α-quartz germanium dioxide, Y dopant on a Ge site neighboring a N dopant on an O site, charge 0, spin 1, about C1 symmetry, nucleus: O with 2 Ge at 1.73 to 1.74 Å, 2.78 Å from the atom with the most spin
functional: PBEsol on HSE06 geometries
isotropic ¹⁷O hyperfine coupling a: -3.95 MHz
axial ¹⁷O hyperfine coupling b (A∥ = a + 2b): -1.57 MHz
quadrupole coupling eQVzz/h of ¹⁷O: -7.41 MHz
net spin on the atom (in its Voronoi cell): 0.021 electrons

initially clean bixbyite In2O3(111) after adsorption of 10.1 HCl/nm², in-plane supercell area: 1.78 nm2
functional: r2SCAN+rVV10
remark: a rebuilt layer, which a real surface needn't reach
mean Bader charge before the modification (lifted surface O bonded to 1 H of the added atoms): -1.28 e
mean Bader charge after the modification (lifted surface O bonded to 1 H of the added atoms): -1.27 e
mean length of the intact back bonds to In before the modification (lifted surface O bonded to 1 H of the added atoms): 2.222 Å
mean length of the intact back bonds to In after the modification (lifted surface O bonded to 1 H of the added atoms): 2.116 Å

wurtzite ZnO (P63mc), C on O's site, net spin 1 μB at charge +3 and 0 μB at charge +2, in a metastable form at charge +3
functional: HSE
remark: one charge is never the lowest (negative U)
mass-weighted displacement ΔQ between the charge states (+3/+2): 6.07 amu^½ Å
largest displacement of an atom between the charge states (+3/+2): 0.37 Å

zinc-blende silicon carbide, Pt dopant on a Si site, spin magnetic moments of 2 and 3 μB in charge states 0 and -1, respectively
functional: HSE
remark: the spin is unsure; from an extrapolated curve; such barriers missed their lab check, and real ones can be far lower
classical capture barrier from the configuration-coordinate curves (hole capture at charge -1): 1.97 eV

C in place of O in the a-HfO2 stack between TiN(001) electrodes, N = 8.6×10¹³ cm⁻², a-HfO2 site coordinated to 3 Hf, 8.3 Å from the electrode's outermost plane at interface 1
functional: LAK
remark: one site in one model
charge state at the electrode's Fermi level: -2 e
number of Bader electrons that the electrode gains from the defect: -0.94
Bader charge of the C atom: -2.04 e

intermediate of the gas-phase ligand exchange Pt(CH3)2(cod) + SiH(CH3)3 → PtH(CH3)(cod) + Si(CH3)4, singlet, whose only reacting bonds are the old Pt-C and the new Pt-H; cod: 1,5-cyclooctadiene
functional: PW6B95-D3(BJ)//ωB97X-D3(BJ)
remark: not checked against measurements
enthalpy at 298 K relative to the separated reactants: 13.9 kJ/mol

tetragonal copper dialuminide (CuAl2) (I4/mcm), freestanding 1.12 nm thick membrane with (101) surface orientation, made, 18-atomic-layer slab, both surfaces Al-terminated, unrelaxed spacing of 0.34 Å to the subsurface Cu layer, ordered O adlayer (4.3 atoms/nm²) on the top surface, T = 300 K, transport along [010]
functional: r²SCAN
remark: not checked against measurements
ballistic conductance per width (Fermi level shifted by -0.2 eV): 6.80 G₀/nm
ballistic conductance per width (Fermi level shifted by -0.1 eV): 7.11 G₀/nm
ballistic conductance per width (Fermi level shifted by +0.1 eV): 7.19 G₀/nm
ballistic conductance per width (Fermi level shifted by +0.2 eV): 6.83 G₀/nm

HCHO* → CH2* + O* on Mo(110) precovered with 1.7 C6H6/nm², periodic surface cell of 1.75 square nanometres
functional: r2SCAN+rVV10//rev-vdW-DF2
remark: the same calculation in rev-vdW-DF2 missed its lab check on clean surfaces' barriers; the clean surface's cell may differ in width
energy of the transition state less that on the clean surface, both relative to the gas: 0.03 eV

isolated Mn adatom at the B-type step (triangular microfacet) on Zn(0001)
functional: r2SCAN+rVV10
remark: this method missed its lab check on barriers; the adatom is metastable, as it's lower once it enters or rearranges the surface; it may sink or react before it hops
hopping barrier along the step's foot: 0.244 eV

Ti-doped orthorhombic Pbcn Hf0.5Zr0.5O2 with 12.5% of cation sites doped, coherent with the (001) plane of the polar phase at -2% biaxial strain, in its own most stable orientation, one SQS supercell (Hf14Zr14Ti4O64)
functional: r2SCAN+rVV10
remark: not checked against measurements
energy relative to the polar Pca21 film: 6.3 meV per formula unit

monoclinic hafnium oxide, Cu in an interstitial position neighboring a Ca dopant on a Hf site, net charge -1 e
functional: r²SCAN
remark: such values missed their lab check, which had only other elements
initial-state Hf 4f binding-energy shift from the perfect crystal (one atom 3.2 Å from the defect's centre): -0.26 eV
initial-state Hf 4f binding-energy shift from the perfect crystal (one atom 3.6 Å from the defect's centre): -0.16 eV
initial-state Hf 4f binding-energy shift from the perfect crystal (one atom 4.0 Å from the defect's centre): -0.37 eV

tetragonal ordered In0.5Al0.5P (P-4m2), W dopant on an In site
functional: DD-RSH-CAM
distance from the W atom to its nearest neighbour, P (charge -1): 2.35 Å
displacement of the W atom from the lattice site (charge -1): 0.02 Å

TaAs (I41md), free-standing 1.17 nm thick (001) film, 8 atomic layers, unlike faces with the top one Ta-terminated, with 8.4 H atoms/nm² adsorbed in an ordered layer on the top face, 300 K, current along the more conductive in-plane <100> axis
functional: RPBE on rescaled r2SCAN geometries
remark: not checked against measurements; for the clean film: a lower magnetic state may have been missed
ratio to the clean film's ballistic conductance (along the same crystal direction): 1.30

LiF (bulk) (Fm-3m), etch reaction LiF(s) + DME(g) → LiF(DME)(g) (DME = 1,2-dimethoxyethane)
functional: r2SCAN+rVV10
overall reaction energy per atom removed: 1.77 eV

Mg single atom on a free-standing 1H-MoSe2 monolayer with a single O-for-Se substitution in the top Se layer
functional: r2SCAN+rVV10
remark: this method missed its lab check
binding energy (at its deepest site, against the free atom, positive if bound): 1.21 eV
energy relative to the free atom (at the transition state for passing through): 2.62 eV
energy relative to bulk Mg (at its deepest site): 0.61 eV
energy relative to bulk Mg (at the transition state for passing through): 4.43 eV
energy relative to an adatom on the pristine sheet (at its deepest site): -0.78 eV
energy relative to an adatom on the pristine sheet (at the transition state for passing through): 3.05 eV

GaN(0001) surface precovered with 3/4 ML NH2 and 1/4 ML NH3 atop Ga, with 7.6 HF per nm² then adsorbed, reaction HF(g) → HF(surface, split or whole), in-plane supercell area: 1.05 nm2
functional: r2SCAN+rVV10
remark: not checked against measurements; the polar slab has an unscreened field
mean reaction energy (from zero up to this coverage): -1.38 eV
mean reaction energy (from 5.7 per nm² up to this coverage): -1.25 eV

Si3Ge (space group P-4m2) in which Ga replaces 1.56% of the Ge atoms (1.9×10²⁰ cm⁻³), periodically doped ordered alloy, neutral impurities, r2SCAN cell parameters from before doping, excluding SOC
functional: LAK on r2SCAN geometries
remark: not checked against measurements
shift of the valence band edge on doping (aligned at the host's cores): 0.050 eV
spectral weight kept by the valence band edge: 92 %
share of the valence band edge on Ga: 2.3 %
shift of the conduction band edge on doping (aligned at the host's cores): 0.018 eV
spectral weight kept by the conduction band edge: 99 %
share of the conduction band edge on Ga: 0.4 %

complexation reaction [As(C2H4NO2)(OH)2] + C2H5NO2 ⇌ [As(C2H4NO2)2(OH)] + H2O in aqueous medium, ligand, in any protonation state: glycinate
functional: PBE0-D3(BJ)/SMD//B3LYP-D4 with 12 explicit outer waters
remark: not checked against measurements, and ωB97M-V/SMD's mean absolute error on binding constants is 2.5 log units; a species may have a lower form
log10 of the equilibrium constant at 25 °C: -6.6

P21/c ZrO2 with N and H substituting for 1.56% and 1.56% of the anions respectively, σ = 0, Zr32O62NH supercell
functional: r2SCAN+rVV10
effective coordination number of Zr: 6.7
mean bond length of Zr: 2.142 Å
effective coordination number of O: 3.4
mean bond length of O: 2.143 Å
effective coordination number of H: 2.9
mean bond length of H: 2.150 Å

HfZrO4 (Pc), Ga on Hf's site next to La on Zr's site, polar orthorhombic phase, Hf and Zr in alternate (001) planes, charge -1, spin 1/2, about C1 symmetry, nucleus: Zr with 7 O at 2.05 to 2.30 Å, 2.15 Å from the atom with the most spin
functional: r2SCAN on HSE06 geometries
remark: this charge is never the stable one; the isotropic part lacks core polarization; in a test radical the isotropic part was over 25% off the all-electron value
axial ⁹¹Zr hyperfine coupling b (A∥ = a + 2b): -0.38 MHz

bare monoclinic ZrO2(-111), band of the Zr-O stretch of O bonded to Mo and Zr (mixed with the Mo-O stretch of O bonded to Mo and three Zr; Mo-Cl stretch of Cl bonded to Mo; one mode per cell) at the reacting site after the step MoO2Cl2 → MoO2Cl* + Cl*, 1.3 nm² cell
functional: r2SCAN+rVV10
remark: not checked against measurements; the product may have lower forms
infrared intensity (per cell, field normal to the surface): 29 km/mol

zircon-type hafnium silicate, Ti dopant on a Hf site neighboring a P dopant on a Si site, charge -1, spin 1, about Cs symmetry, nucleus: O with 1 Si at 1.61 Å, 1 Hf at 2.13 Å and 1 Ti at 2.22 Å, 2.22 Å from the atom with the most spin
functional: r2SCAN on HSE06 geometries
remark: in a test radical the isotropic part was over 25% off the all-electron value
isotropic ¹⁷O hyperfine coupling a: 1.18 MHz
axial ¹⁷O hyperfine coupling b (A∥ = a + 2b): 0.22 MHz

the reaction CCO* → CO* + C* on Al/Ru-terminated RuAl(110)
functional: rev-vdW-DF2
C-C distance in the transition state (breaking bond): 1.78 Å
magnitude of the transition state's imaginary frequency (rigid slab): 396 cm-1
net Bader charge on the adsorbate in the transition state: -0.84 e
zero-point correction to the forward barrier: -0.08 eV

CrO2Cl2 + HI → CrO(OH)Cl2I (addition, gas phase)
functional: ωB97X-D3(BJ)
remark: hybrids probably favor this open-shell state too much
H-I distance (broken bond, in the product): 4.61 Å
H-I Mayer bond order (broken bond, in the product): 0.00
Cr-I distance (new bond in the product): 2.61 Å
Cr-I Mayer bond order (new bond in the product): 0.76
H-O distance (new bond in the product): 0.97 Å
H-O Mayer bond order (new bond in the product): 0.92

cubic OsAl (Pm-3m), disorder due to antisite defects, long-range order 0.00, with 1 for full order and 0 for random, initialized ferromagnetically, frozen ions, averaged over crystal directions
functional: r2SCAN + Kubo-Greenwood on PBEsol geometries
remark: not checked against measurements; run without spin, though such a defect may be magnetic; the lattice partly rebuilt itself on relaxing; a cell changed shape, which a film might not allow; this functional tends to overestimate metals' moments; relaxed without spin
residual resistivity of one spin channel alone (spin parallel to the starting moments): 410 μΩ cm
residual resistivity of one spin channel alone (spin antiparallel to the starting moments): 410 μΩ cm

solid Fe(C8H14NO)2 (C8H14NO has SMILES CC([O-])=CC(C)=NC(C)C), molecular crystal, space group Iba2, 4 formula units per primitive cell
functional: rev-vdW-DF2
remark: this method missed its lab check on differences between like compounds; melting and decomposition are ignored; this method overstates metal-organics' vapor pressures, on average over tenfold; this functional's sublimation energies depend on the pseudopotentials
log10 of the vapor pressure in Pa (25 °C): -5.3
log10 of the vapor pressure in Pa (125 °C): 0.6
log10 of the vapor pressure in Pa (175 °C): 2.5
log10 of the vapor pressure in Pa (225 °C): 4.0
sublimation temperature at a vapor pressure of 1 Torr: 438 K

the reaction Rh(EtCp)(cod)* + O* → Rh(cyclo[C(CHCH3)CHCHCHCH])(cod)* + OH* on Rh(111), cod: 1,5-cyclooctadiene
functional: harmonic transition-state theory on rev-vdW-DF2
remark: this method missed its lab check on barriers; an adsorbate's ring lies on the surface, and has nearly left its metal; the barrier may be too low, as DFT didn't follow the whole path
log10 of the backward rate constant in s⁻¹ (300 °C, per site at unit coverages): -8.1

bare β-Si3N4(10-10), surface N atom (bonded to 3 Si; 2.0 Å below the adsorbate-free surface's top heavy atom; N-Si 1.72 to 1.75 Å) beside reacted SiH4 (split into SiH3 (on N) and H (on Si)), coverage 0.76 per nm²
functional: r2SCAN on r2SCAN+rVV10 geometries
remark: other products may be lower
Bader charge of N (ground state): -2.32 e
Bader charge of N (with the core hole, counting its charge): -1.74 e

gaseous Ni(OH)(iPr-amd), name: (N,N'-diisopropylacetamidinato)(hydroxo)nickel
functional: ωB97M-V//ωB97X-D3(BJ)
remark: a ground state's spin is unsure
change in the cation's energy on relaxing from the neutral's geometry: -0.24 eV

a-SiO2 with a free-OH surface coverage of 1.4 groups/nm², etch step (*O)3Si(OH) + HF(g) + NH3(g) → (*O)2SiF(OH) + *OH + NH3(g) (HF breaking the Si-O back bond, with NH3 as the proton's relay), surface Si with pre-reaction bonds to O of 1.62, 1.63, 1.65 and 1.66 Å, of which the 1.66 Å one breaks, lateral cell area 1.45 nm²
functional: HSE06-D3(BJ)//r2SCAN+rVV10
remark: one patch of a glass that a learned potential made; one site of one small amorphous model; the surface is metastable, as it has a lower form
theoretical gap of the thin slab with its surface states (before the step): 6.89 eV
highest occupied level of the slab (before the step, relative to vacuum): -8.95 eV
lowest unoccupied level of the slab (before the step, relative to vacuum): -2.05 eV

wurtzite AlN (P63mc), B on Al's site next to interstitial N, charge +1, spin 1, about Cs symmetry, nucleus: B with 4 N at 1.61 to 1.63 Å, part of the defect, 1.62 Å from the atom with the most spin
functional: PBEsol on HSE06 geometries
remark: the ground state is unsure
isotropic ¹¹B hyperfine coupling a: 13.2 MHz
axial ¹¹B hyperfine coupling b (A∥ = a + 2b): 4.73 MHz
quadrupole coupling eQVzz/h of ¹¹B: 1.03 MHz
net spin on the atom (in its Voronoi cell): 0.056 electrons

gaseous Ir(Me-amd)(C2H4)2, name: (N,N'-dimethylacetamidinato)bis(ethylene)iridium
functional: binary-encounter-Bethe (BEB) theory on G0W0 levels//ωB97X-D3(BJ)
remark: not checked against measurements
peak total electron-impact ionization cross section: 37.1 Å²
electron energy at the peak of the ionization cross section: 70 eV